Calculated properties

* scandium hafnium nitride (Sc2HfN) in C2/m: DFT (r2SCAN) density 6.75 g/cm³, energy above competing phases 16 meV/atom, states at Fermi level 0.47 per eV per atom
* calcium titanium selenide (CaTiSe2) in C2/m: DFT (r2SCAN) density 4.56 g/cm³, energy above competing phases 76 meV/atom, cohesive energy 4.68 eV/atom, states at Fermi level 0.33 per eV per atom